Calculated properties

Q: What does r2SCAN ΔSCF on HSE06 geometries give for a Si atom (bonded to 2 O at 1.64 Å, 1 C at 1.86 Å and 1 Si at 2.53 Å; 1.5 Å from the defect's centre; 1.0 Å into the amorphous SiO2 from the interface at the C face (000-1) of 4H-SiC) at an O vacancy (charge 0; 1.5 Å into the amorphous SiO2 from the interface at the C face (000-1) of 4H-SiC) in a stack of nitrided SiO₂/4H-SiC (polar faces) (remark: atoms' shifts narrowly missed their lab check; one small model of the interface; the frozen core made Si's shifts 12% too large in test molecules)?
A: The Si 2p core-level shift (CLS) referenced to the same atom in the defect-free cell is -0.79 eV.

Q: What does optB88-vdW on rev-vdW-DF2 geometries give for an ordered monolayer of the carboxylic acid C11H5F17O2 (R-COOH → RCOO* + H*, R = 1H,1H,2H,2H-perfluorodecyl, H* on a surface anion) on bare wurtzite ZnO(10-10) (surface density 2.98 molecules per nm², 1 in each cell) (remark: not checked against measurements)?
A: The ΔE_rxn per molecule (vs uncoated surface + gas, negative if favourable) is -3.61 eV.